First-principles data

[r2SCAN+rVV10] α-cristobalite SiO2(101) with a single-silanol density of 4.9 nm⁻², reaction O-AlBr2* + H2O → O-AlBr(OH)* + HBr (co-reactant's ligand exchange; following O-H* + AlBr3 → O-AlBr2* + HBr; the grafted Al is bonded to one O and one OH of the surface), periodic cell with a 1.63 nm² cross section: theoretical electronic gap of the thin slab model with its surface states prior to the reaction step = 5.88 eV, theoretical thin-slab Eg including surface states after reaction and desorption of any gaseous byproduct = 5.49 eV
[r2SCAN+rVV10] β-Si3N4(0001) with 6.0 NH2 and 6.0 NH per nm², etch step (*N)2SiF2 + SF4(g) → (*N)SiF3 + *N(SF3) (SF4 breaking the Si-N back bond; once the site has reacted with 1 HF; the site also has a dative bond to *NH2), 1.50 nm² cell: theoretical thin-slab bandgap (before the etch step, surface states included) = 3.86 eV, theoretical Eg (thin slab with surface states, after the step, any gaseous product desorbed) = 3.09 eV